DFT results

[r2SCAN-D4//ωB97X-D3(BJ)] pre-reactive complex in the gas-phase insertion reaction of MoO2F2 with SiF2 to give MoO2(SiF3)F, singlet (remark: not checked against measurements): ΔH(298 K) relative to separated reactants = -44.3 kJ/mol
[ωB97M-V/SMD//B3LYP-D4] the aqueous cleavage of the Si-O bond of SiF3-OSi(NH2)3 (a cluster model of silicon oxynitride) by HF, 3 further explicit waters, etchant at 1 mol/L, associative path (remark: this method missed its lab check): activation free energy at 25 °C (largest rise from the reactants or any earlier minimum, on or off the pathway) = 33.6 kJ/mol, log10 of the Eyring rate constant per bond (s⁻¹) at 25 °C and 1 M etchant = 6.9
[CCSD(T)//ωB97X-D3(BJ)] dissociative electron ionisation of an isolated IrF3 molecule giving neutral IrF2, F⁺ and 2 outgoing electrons (remark: not checked against measurements): thermochemical onset at 0 K = 20.40 eV
[RPBE ΔSCF on r2SCAN+rVV10 geometries] clean (100)-oriented TiN surface, surface Ti atom (bonded to 5 N, and to S of the adsorbate; 0.1 Å below the adsorbate-free surface's top heavy atom) beside intact adsorbed PhSH, coverage 0.86 per nm² (remark: its lab check passed, but had no case like this): ΔE_B(Ti 2p3/2) relative to the substrate line = 0.04 eV
[DFT-r2SCAN] α-Al2O3 (R-3c), C on Al's site next to F on O's site, charge +2, C1 symmetry, local vibrational mode: the 2nd highest of 3: KE(defect C)/KE(mode) = 0.75, fractional contribution to the mode's kinetic energy from the larger contributor of 2 oxygen atoms 1.30 Å from the defect's carbon = 0.12, fraction of the mode's kinetic energy on an O atom 1.30 Å from the defect's C (smaller fraction of 2 such atoms) = 0.08, fractional contribution to the kinetic energy of the mode from one oxygen atom located 1.29 Å from the defect carbon = 0.02, vibration angle of the defect's C atom with respect to the c-axis = 90 degrees
[DFT (LDA)] wurtzite AlN co-doped with Sr (12.5% of cation sites) and Si (12.5% of cation sites), stress-free, one quasi-random Al36Sr6Si6N48 cell, single domain (remark: not checked against measurements): elastic constant C11 = 302 GPa, elastic constant C12 = 133 GPa, elastic constant C13 = 105 GPa, elastic constant C33 = 317 GPa, elastic constant C44 = 87 GPa
[RPBE//rev-vdW-DF2] C2H5(ads) → C2H4(ads) + H(ads) on Si-terminated tetragonal WSi2(112): activation energy (E_a) relative to the adsorbed reactant state = 1.94 eV
[rev-vdW-DF2] adsorbate-free Ta(110) surface, ordered monolayer of the phosphonic acid C10H6F17O3P (R-PO(OH)2 → RPO3H* + ½ H2, R = 1H,1H,2H,2H-perfluorodecyl), 3.72 molecules per nm², 2 per cell (remark: this kind of calculation missed its lab check; such changes were mostly too negative): work function shift ΔΦ on coating = -1.66 eV
[HSE06 + Boltzmann transport with a constant mean free path] YCoAl2 (Cmcm), r2SCAN structure, axes a < c < b (remark: the same calculation in r2SCAN missed its lab check): ordinary Hall coefficient R_0 at 295 K in a weak field parallel to a (negative for electron-like carriers) = -2.95 ×10⁻¹⁰ m³/C, ordinary Hall coefficient for B ∥ b and ω_cτ ≪ 1 at 295 K (R_H < 0 for electrons) = 1.57 ×10⁻¹⁰ m³/C, low-field ordinary Hall coefficient R_H at 295 K for B ∥ c = -1.15 ×10⁻¹⁰ m³/C, ordinary R_H at 295 K (low-field limit, directional average, negative if electron-like) = -0.843 ×10⁻¹⁰ m³/C
[r2SCAN+rVV10//rev-vdW-DF2] cyclo[CH2CH2CH2CH2CH2CH] adsorbed on Mo(110) (remark: the same calculation in rev-vdW-DF2 missed its lab check): ΔE_f [CH4(g)/H2(g) reference] = 3.97 eV
[optB88-vdW//rev-vdW-DF2] dissociation of adsorbed CH3CH2OH into adsorbed CH3CHOH and H on Ru(0001) at an EtCp precoverage of 1.9 nm⁻², 1.59 nm² cell (remark: the same calculation in rev-vdW-DF2 missed its lab check on clean surfaces' barriers): activation energy (E_a) relative to the adsorbed reactant state = 1.07 eV, reverse barrier height, E_b,rev, from products at infinite separation on the surface = 1.16 eV, apparent activation barrier, referenced to the gas-phase reactant = 0.32 eV
[r2SCAN + harmonic transition-state theory] TiAl (P4/mmm), N diffusing interstitially, in the fastest direction, within the (001) plane, under 1 bar each of NH3 and H2, as if the solution stayed dilute and no compound formed (remark: not checked against measurements; run without spin, though r2SCAN would give the crystal moments; reaching this path from the most stable site may cost more; beyond the dilute limit, so only a formal value): base-10 logarithm of the permeability in atoms per meter per second at 100 °C = 16.4, base-10 logarithm of the permeability in atoms per meter per second at 400 °C = 19.5, base-10 logarithm of the permeability in atoms per meter per second at 800 °C = 21.2
[transition-state theory on optB88-vdW//r2SCAN+rVV10] W(110) (clean surface), ethanol adsorbed, 1.13 nm² cell (remark: not checked against measurements): Arrhenius E_des for intact molecular desorption at 250 °C = 0.90 eV, base-10 logarithm of the rate constant for desorption of the intact molecule in s⁻¹ at 150 °C = 5.6, base-10 logarithm of the rate constant for desorption of the intact molecule in s⁻¹ at 250 °C = 7.7, base-10 logarithm of the rate constant for desorption of the intact molecule in s⁻¹ at 350 °C = 9.1, base-10 logarithm of the rate constant for desorption of the intact molecule in s⁻¹ at 450 °C = 10.0
[DFT-r2SCAN] H at an interstitial site in amorphous In-Ga-Zn oxide (In:Ga:Zn = 5:1:6 at. ratio), charge +1, as a hydroxyl whose O is bonded to In at 2.24 Å, In at 2.25 Å, Zn at 2.27 Å, with the next O 2.44 Å from H (remark: a learned potential made the glass; this method's wavenumbers just missed their lab check): O-H stretching mode frequency (harmonic) = 3677 cm⁻¹, O–H bond distance = 0.970 angstrom, Bader net charge on hydrogen = 0.56 e
[CCSD(T)//ωB97X-D3(BJ)] gas-phase dissociation SiMeI → SiMe + I (remark: not checked against measurements): bond dissociation energy D_0 = 3.01 eV
[PBEsol on r2SCAN geometries] IrAl (Pm-3m), Ge substituting for Ir at the (110) antiphase boundary, with a shift of 1/2[1-11], after sliding sideways from the ideal structure (remark: not checked against measurements): E_seg at the site nearest the fault plane, negative for binding = -1.025 eV
[DFT-r2SCAN] amorphous InGaO_x (In/Ga = 1/1), O atom (bonded to 1 In and 2 Ga; 3.71 Å from the defect) at an O vacancy holding two H (charge +2; as one H on metal and a hydroxyl; the missing O was bonded to 1 In and 2 Ga; nearest metals In at 2.0 Å, Ga at 2.2 Å, Ga at 2.2 Å, Ga at 3.2 Å and In at 3.3 Å) (remark: not checked against measurements; a learned potential made the glass; the structure isn't a minimum in HSE06; without the cell's charged background, about 0.2 eV higher per unit of positive charge; with the core hole its sign may differ): initial-state O 1s binding energy relative to the average for oxygen in the defect-free film = -0.08 eV, defect-induced initial-state shift in the O 1s binding energy of the same atom = 0.15 eV
[transition-state theory on r2SCAN-D4//PBE0-D3(BJ)] gas-phase reaction NiHCl → Ni + HCl (remark: not checked against measurements; the saddle lies below the separated products; a ground state's spin is unsure; the program warned about an electronic state): log10 of the high-pressure-limit unimolecular rate constant k∞ in s⁻¹ at 200 °C = -7.9, log10 of the high-pressure-limit unimolecular rate constant k∞ in s⁻¹ at 300 °C = -3.9, log10 of the high-pressure-limit unimolecular rate constant k∞ in s⁻¹ at 400 °C = -1.2
[optB86b-vdW] parallel bilayer of CdI2-type PbCl2 on InSe in AbbA BcA stacking, sites lettered from the bottom, anions in capitals, strained to a common lattice (remark: not checked against measurements): Δφ (electrostatic potential in vacuum, above minus below) = 83.0 mV, rigid-layer shear (C) mode frequency = 13.0 cm⁻¹, layer-breathing mode (LBM) frequency for rigid layers = 24.2 cm⁻¹
[B2GP-PLYP-D3(BJ)//ωB97X-D3(BJ)] gas-phase ion-pair formation e⁻ + RhCp(PMe3) → Rh(PMe3)⁺ + Cp⁻ + e⁻ (remark: not checked against measurements; a ground state's spin is unsure): thermochemical onset at 0 K = 7.39 eV
[transition-state theory with Eckart tunneling on r2SCAN-D4//ωB97X-D3(BJ)] oxidative addition reaction Pt(CH3)2(CO) + HCl → PtH(CH3)2Cl(CO) in the gas phase (remark: the same calculation in ωB97M-V missed its lab check on rates; overstated, as the saddle lies below the reactants; may be far slower at low pressure): log10 of the high-pressure-limit rate constant (cm³ molecule⁻¹ s⁻¹) at 100 °C = -11.0, log10 of the high-pressure-limit rate constant (cm³ molecule⁻¹ s⁻¹) at 200 °C = -11.4, log10 of the high-pressure-limit rate constant (cm³ molecule⁻¹ s⁻¹) at 300 °C = -11.7, log10 of the high-pressure-limit rate constant (cm³ molecule⁻¹ s⁻¹) at 400 °C = -11.8
[ωB97M-V//ωB97X-D3(BJ)] gas-phase oxidative-addition reaction [Ir(acac)(CO)] + CH3CH2I → [Ir(C2H5)(acac)I(CO)], acac: acetylacetonate (remark: this method missed its lab check on transition metals' reaction enthalpies): ΔH of reaction at 298 K = -236.3 kJ/mol, reaction Gibbs energy Δ_rG at 100 °C and 1 bar = -167.2 kJ/mol, reaction Gibbs energy Δ_rG at 200 °C and 1 bar = -147.9 kJ/mol, reaction Gibbs energy Δ_rG at 300 °C and 1 bar = -128.6 kJ/mol, reaction Gibbs energy Δ_rG at 400 °C and 1 bar = -109.4 kJ/mol
[RPBE on rescaled r2SCAN geometries] NiAl (Pm-3m), phosphorus trapped by the aluminum vacancy (remark: not checked against measurements; the lone vacancy reconstructs, with one Ni atom moved from its own site to a site of Al): log10 of the vacancy concentration per host atom required to trap 50% of the P at 100 °C = -61.7, log10 of the vacancy concentration per host atom required to trap 50% of the P at 400 °C = -33.6, log10 of the vacancy concentration per host atom required to trap 50% of the P at 800 °C = -20.6
[DFT-r2SCAN] low-density non-crystalline InGaZnO4 (mass density 5.53 g/cm³), Ga atom (bonded to 4 O; 3.05 Å from the defect) at an O vacancy holding one H (charge +1; as H on metal; the missing O was bonded to 3 Ga and 1 Zn; nearest metals Ga at 2.1 Å, Zn at 2.2 Å, Ga at 2.4 Å, Ga at 2.5 Å and Ga at 3.1 Å) (remark: not checked against measurements; a learned potential made the glass; the structure isn't a minimum in HSE06; without the cell's charged background, about 0.2 eV higher per unit of positive charge; with the core hole its sign may differ): initial-state Ga 1s binding energy relative to the average for gallium in the defect-free film = 0.28 eV, defect-induced initial-state shift in the Ga 1s binding energy of the same atom = 0.15 eV
[DFT-HSE06] defective WZ Al0.75Sc0.25N ([V_cation] = 2.08% of cation sites, [V_N] = 2.08% of N sites, mutually compensating), stress-free, one quasi-random Al35Sc12N47 cell (remark: the same calculation in r2SCAN+rVV10 missed its lab check): ε_xx^∞ (x ⊥ c) = 4.60, high-frequency dielectric constant parallel to the c axis = 4.84
[r2SCAN+rVV10] α-quartz SiO2(0001) with 9.7 geminal silanols per nm², etch step (*O)SiF3 + H2S(g) → *OH + SiF3(SH)(g) (H2S breaking the last Si-O back bond; once the site has reacted with 1 HF), 1.44 nm² cell: Δμ_⊥ per cell (outward positive, post-step minus pre-step surface, any gas product gone) = 0.04 e Å
[DFT-r2SCAN] non-crystalline In–Ga–Zn oxide with [In]:[Ga]:[Zn] = 4:2:3, Zn atom (bonded to 4 O; 3.28 Å from the defect) at an O vacancy holding two H (charge 0; as two H on metals; the missing O was bonded to 3 In and 1 Zn; nearest metals Zn at 2.1 Å, In at 2.2 Å, In at 2.3 Å, In at 2.5 Å and Zn at 3.1 Å) (remark: not checked against measurements; a learned potential made the glass; with the core hole its sign may differ): initial-state Zn 1s binding energy relative to the average for zinc in the defect-free film = 0.30 eV, defect-induced initial-state shift in the Zn 1s binding energy of the same atom = 0.02 eV
[DFT-r2SCAN] Ir (Fm-3m), unsupported (111) film with a thickness of 0.44 nm, made, 2 atomic layers, 300 K, current along [10-1] (remark: not checked against measurements): ballistic-limit G/W = 12.3 G₀/nm, conductance per unit cross-section in the ballistic limit = 2.15 ×10¹⁵ S/m², ballistic conductance per unit area relative to bulk = 1.07, fraction of bulk conductivity at the same constant scattering time = 0.726
[CCSD(T)//ωB97X-D3(BJ)] gas-phase DEA reaction CoOI + e⁻ → CoI⁻ + O (remark: not checked against measurements; a ground state's spin is unsure): thermochemical onset at 0 K = 2.86 eV
[ωB97M-V/SMD//B3LYP-D4] TS2 for Si–Sn cleavage in Si(OH)3-SnH3 (SiGeSn cluster model) by F⁻ in water, 3 further explicit waters, etchant at 1 mol/L, associative path; at this point: Si-Sn breaks: Si-Sn WBO (bond to leaving group) = 0.41, IAO partial charge of the central Si = 1.82 e, IAO atomic charge on the departing Sn atom = -0.04 e
[scalar-relativistic ωB97M-V] single gas-phase pair of neutral Ca and Ga atoms, lowest electronic state found, head-on collision, by centre-of-mass energy (remark: not checked against measurements): apsis of the collision at 1000 eV = 0.521 angstrom, apsis of the collision at 3000 eV = 0.3528 angstrom
[r2SCAN-D4//ωB97X-D3(BJ)] the gas-phase dissociative ionization e⁻ + Mn(allyl) → Mn⁺ + allyl + 2 e⁻ (remark: not checked against measurements): thermochemical onset at 0 K = 8.50 eV